Computed values

- Hf2CO2 (space group R-3m): r2SCAN+rVV10 magnetic moment 0.00 μB/atom
- Li2MnVF6 (space group R3): r2SCAN+U magnetic moment 0.20 μB/atom
- P2O2I5Cl (space group P1): optB86b-vdW magnetic moment 0.00 μB/atom
- KFeSi2O6 (space group C2): r2SCAN+U magnetic moment 0.00 μB/atom
- Ca3La2Ge3 (space group Cmcm): r2SCAN magnetic moment 0.00 μB/atom
- LiTaW3B5 (space group P-1): PBE magnetic moment 0.00 μB/atom
- Cs2KAgTe (space group Cmc21): PBE magnetic moment 0.00 μB/atom
- hexagonal Laves phase LuOs2: LDA magnetic moment 0.00 μB/atom
- TlScF4 (space group C2/c): r2SCAN+rVV10 magnetic moment 0.00 μB/atom
- SmZn4 (space group I4/mmm): PBE (remark: 4f moments left out) magnetic moment 0.00 μB/atom
- Ca2GeICl4 (space group P-3m1): r2SCAN+rVV10 magnetic moment 0.00 μB/atom
- K2NiF6 (space group Fm-3m): HSE06 magnetic moment 0.00 μB/atom
- IrHS2 (space group Pnnm): r2SCAN magnetic moment 0.00 μB/atom
- MgNi3N (space group Pm-3m): r2SCAN magnetic moment 0.00 μB/atom
- TlYZr3S8 (space group R-3m): r2SCAN+rVV10 magnetic moment 0.00 μB/atom
- CaNi5 (space group P6/mmm): PBE magnetic moment 0.38 μB/atom
- Zr2Co3Be (space group R-3m): r2SCAN magnetic moment 0.51 μB/atom
- KMoO3 (space group Pm-3m): PBE magnetic moment 0.00 μB/atom
- BaFeSi2O6 (space group C2/c): r2SCAN+U magnetic moment 0.00 μB/atom
- SmMoO3 (space group Pnma): r2SCAN (remark: 4f moments left out) magnetic moment 0.00 μB/atom
- KSc(CO3)2 (space group P-6): r2SCANh magnetic moment 0.00 μB/atom
- CdThBr6 (space group P-31c): r2SCAN magnetic moment 0.00 μB/atom
- K2HfBr6 (space group P21/c): r2SCAN magnetic moment 0.00 μB/atom
- CrOF (space group P3m1): r2SCAN+rVV10 (remark: the magnetic order is undecided) magnetic moment 1.00 μB/atom